| crystal | system | functional | remark | thermochemical threshold energy at 0 K [eV] |
|---|---|---|---|---|
| gas-phase DI channel e⁻ + InClI2 → 2e⁻ + InI2⁺ + Cl | - | r²SCAN-D4//ωB97X-D3(BJ) | not checked against measurements | 11.04 |
| gas-phase dissociative ionization e⁻ + MoCl2(PMe3)2 → MoCl2(PMe3) + PMe3⁺ + 2 e⁻ | - | PBE0-D3(BJ)//ωB97X-D3(BJ) | not checked against measurements; a ground state's spin is unsure | 9.14 |
| gas-phase dissociative ionization e⁻ + BH2(SMe) → BH(SMe) + H⁺ + 2 e⁻ | - | CCSD(T)//ωB97X-D3(BJ) | not checked against measurements | 17.99 |
| gas-phase dissociative ionization e⁻ + GeH3Et → GeH3 + C2H5⁺ + 2 e⁻ | - | PBE0-D3(BJ)//ωB97X-D3(BJ) | not checked against measurements | 11.22 |
| the gas-phase dissociative electron attachment e⁻ + Ge(SiMe3)Cl3 → Ge(SiMe3)Cl2⁻ + Cl | - | ωB97M-V//ωB97X-D3(BJ) | not checked against measurements | 1.27 |
| formation of the loosely bound complex Al(NH3)⁻ and a free Cl atom by DEA to AlCl(NH3) in the gas phase | - | PBE0-D3(BJ)//ωB97X-D3(BJ) | not checked against measurements | 4.87 |
| gas-phase ion-pair formation e⁻ + NiF(acac) → NiF⁺ + acac⁻ + e⁻ | acac: acetylacetonato | ωB97M-V//ωB97X-D3(BJ) | not checked against measurements | 10.70 |
| the gas-phase dissociative ionization e⁻ + Co(CO)2(NO)(NCMe) → Co(CO)2(NO) + MeCN⁺ + 2 e⁻ | NCMe: acetonitrile | PBE0-D3(BJ)//ωB97X-D3(BJ) | not checked against measurements | 12.75 |